| Formula | Symmetry | Case | Method | Result |
|---|---|---|---|---|
| Fe-Co-Pd compound Fe6CoPd5 | Immm | (001) surface, 16.8 Å thick film | r²SCAN | mean density of states in a window of roughly ±0.2 eV centred on EF 0.703 states/eV per atom; degree of spin polarisation around EF -68.35 %; maximum local spin moment 3.323 μ_B |
| titanium germanide TiGe | Cmcm | (001) surface, 12.8 Å thick film | r²SCAN+SOC | mean density of states in a window of roughly ±0.2 eV centred on EF 0.468 states/eV per atom |
| Ag1 Br1 Cl1 | Cm | free-standing 2D crystal, 4 layers thick | HISS | mean density of states in a window of roughly ±0.2 eV centred on EF 0.596 states/eV per atom |
| Pd-Ni-Au-Sn compound PdNiAu2Sn6 | P21/c | (010) surface, 12.8 Å thick film | r²SCAN | mean density of states in a window of roughly ±0.2 eV centred on EF 0.389 states/eV per atom |